Calculated properties

We ran r²SCAN on Y2ScInGa2N6 (Cm) and found that its average distance between Sc and its 6 nearest neighbours is 2.293 Å and its average distance between Y and its 6 nearest neighbours is 2.363 Å.